Computed values

The reaction BuSH → SBu* + H* (by S-H scission, opening one of the surface's Si-O bonds; BuSH = butanethiol) on α-cristobalite SiO2(101) with 4.9 NH2 per nm² (1.63 nm² cell) was studied in r2SCAN+rVV10 (remark: this method missed its lab check on barriers; the slab has a lower form; the surface is metastable, as it has a lower form), where its activation barrier from the adsorbed state equals 1.93 eV and its E$_{TS}$ − E(separated reactants) equals 1.27 eV.

The reaction H* + H* → H2(g) (recombinative desorption) at neighbouring atoms of two dimers in one row (Si-H and Si-H) on H-covered Si(001)-2×1 (2.36 nm² cell) was studied in r2SCAN+rVV10 (remark: this method missed its lab check on barriers), where its activation barrier equals 2.33 eV, its backward barrier from the adsorbed products equals 0.07 eV and its maximum uphill energy along the full pathway through desorption, from any state to any later one equals 2.33 eV.